Simulation summary

Mg2CdTe3 in Cc by r2SCAN+rVV10 → 1D u_rms(Mg) at 0 K 0.064 Å, 1D u_rms(Cd) at 0 K 0.049 Å, 1D u_rms(Te) at 0 K 0.044 Å
SrGa3(BO3)4 in R32 by r2SCAN → 1D u_rms(Sr) at 0 K 0.040 Å, 1D u_rms(Ga) at 0 K 0.038 Å, 1D u_rms(B) at 0 K 0.052 Å, 1D u_rms(O) at 0 K 0.056 Å
Na3Gd(CO3)3 in Ama2 by r2SCAN → 1D u_rms(Na) at 0 K 0.067 Å, 1D u_rms(Gd) at 0 K 0.032 Å, 1D u_rms(C) at 0 K 0.054 Å, 1D u_rms(O) at 0 K 0.065 Å
SrNi2F8 in C2 by r2SCAN+U → 1D u_rms(Sr) at 0 K 0.044 Å, 1D u_rms(Ni) at 0 K 0.038 Å, 1D u_rms(F) at 0 K 0.063 Å